[DFT-HSE06] Cd3PbSn2S6 [Pm] (remark: doubtful: the cell and its end members may not have kept one structure): E_mix (ref. Pb₂SnS₃ and Cd₂SnS₃, both Pmmn) = -0.718 meV atom⁻¹
[DFT (LDA)] CdPb3Sn2S6 [Pm] (remark: doubtful: it includes the strain energy of another functional's geometry): E_mix (ref. Pb₂SnS₃ and Cd₂SnS₃, both Pmmn) = 13.68 meV atom⁻¹